Q: What does HSE06 give for the Σ59 (7-13)[11-2] symmetric tilt grain boundary in diamond-cubic Si (remark: from thin grains and few k-points, so it can be tenths of an eV off)?
A: The calculated band gap Eg is 1.33 eV, the energy of the highest occupied state relative to the bulk valence-band top is 0.00 eV and the E_LUL − E_CBM,bulk is 0.19 eV.

Task: estimate the r2SCAN result for the Σ9 (114)[1-10] symmetric tilt grain boundary in rock-salt MgO (remark: from thin grains and few k-points, so it can be tenths of an eV off).
Answer: calculated band gap Eg 3.33 eV

Task: estimate the HSE06 on r2SCAN geometries result for ordered Sn-for-Al substitution (1 per 8 Al sites) in aluminium nitride (space group P6₃mc) (wurtzite phase, neutral Al₇SnN₈ cell with P3m1 symmetry, sheared on the (10-10) plane in the [-12-10] direction, all other stresses relaxed to zero) (remark: on a coarse k-mesh that may miss the band edges).
Answer: energy gap Eg at the strain where the r2SCAN stress is largest (top of the filled states to bottom of the empty states, vanishing if the solute adds free electrons or holes) 0.00 eV

Q: What does r2SCAN give for hexagonal trisilicon tetranitride (space group P6₃/m) (structure type β-Si₃N₄, shear loading on (10-10) parallel to [-12-10], other σij = 0) (remark: on a coarse k-mesh that may miss the band edges)?
A: The Eg at the highest stress reached with r2SCAN is 2.62 eV.

Task: estimate the r2SCAN result for ordered Si-for-Ge substitution (1 per 2 Ge sites) in germanium (space group Fd-3m) (neutral GeSi supercell, space group F-43m, uniaxial tension along [111], all other stress components relaxed) (remark: on a k-mesh that may miss the band edges).
Answer: calculated E_LUMO − E_HOMO at tensile strain ε = 0% (0 in case of carrier doping by the impurity) 0.78 eV, calculated E_LUMO − E_HOMO at tensile strain ε = 1% (0 in case of carrier doping by the impurity) 0.75 eV, calculated E_LUMO − E_HOMO at tensile strain ε = 2.5% (0 in case of carrier doping by the impurity) 0.70 eV, calculated E_LUMO − E_HOMO at tensile strain ε = 5% (0 in case of carrier doping by the impurity) 0.59 eV, calculated E_LUMO − E_HOMO at tensile strain ε = 7.5% (0 in case of carrier doping by the impurity) 0.46 eV and calculated E_LUMO − E_HOMO at tensile strain ε = 10% (0 in case of carrier doping by the impurity) 0.15 eV

Q: What does HSE06 give for the (013) TB in monoclinic HfO₂ (remark: from thin grains and few k-points, so it can be tenths of an eV off; a lower structure may exist; may depend on the cell's size)?
A: The calculated band gap Eg is 5.41 eV, the energy of the highest occupied state relative to the bulk valence-band top is 0.26 eV and the E_LUL − E_CBM,bulk is -0.01 eV.

Task: estimate the HSE06 result for the Σ3(55-1)/(117)[1-10] asymmetric tilt GB in diamond cubic C (remark: from thin grains and few k-points, so it can be tenths of an eV off; the two grains' band edges are offset, which narrows the gap; the boundary was relaxed in a higher electronic state).
Answer: calculated band gap Eg 2.61 eV, energy of the highest occupied state relative to the bulk valence-band top 0.00 eV and E_LUL − E_CBM,bulk -2.56 eV

Task: estimate the r2SCAN result for cubic gallium monoarsenide (space group F-43m) (shear plane (110), shear direction [1-10], remaining stresses zero) (remark: on a k-mesh that may miss the band edges).
Answer: calculated bandgap under a shear strain of 38.5% 0.00 eV, calculated bandgap under a shear strain of 42% 0.00 eV, calculated bandgap under a shear strain of 45.5% 0.00 eV, calculated bandgap under a shear strain of 49% 0.00 eV and calculated bandgap under a shear strain of 52.5% 0.00 eV